| Crystal | Space group | System | Theory | Volume [Å³ per atom] |
|---|---|---|---|---|
| ordered Fr3OI0.5Br0.5 | P-6m2 | - | DFT (PBEsol) | 39.9 |
| GaBAs2 | R3m | +1% biaxial strain in the (10-10) plane | PET-OMat-S (machine-learned potential) | 18.9 |
| Cu2S3Zr | C2/m | - | PET-OMAD-S (machine-learned potential) | 18.1 |
| ordered Ba0.5Ca0.5HOAt | Cm | - | DFT (PBEsol) | 24.6 |
| In4GaPAs4 | Imm2 | -1.6% uniaxial strain along [010] | DFT (PBEsol) | 26.3 |
| RhTa2 | I4/mcm | - | PET-OMat-S (machine-learned potential) | 17.3 |
| AgCs3Te | P63/m | ε_[0001] = -1%, uniaxial | SevenNet-0 (machine-learned potential) | 50.2 |
| Au4CaSb2 | R-3m | - | DFT (r2SCAN) | 22.7 |
| ordered MgTe0.25Se0.75 | Pm-3m | +2% isotropic strain within the (111) plane | DFT (r2SCAN) | 22.7 |
| ordered In0.5Al0.25Ga0.25Te0.5Se0.5 | P1 | - | DFT (LDA) | 27.0 |
| ordered Ta0.5Nb0.5P | Pmm2 | -0.75% isotropic strain within the (010) plane | hybrid DFT (HSE06) | 15.5 |
| Nb5W3 | P4/mmm | - | rMS-RPBEl | 16.9 |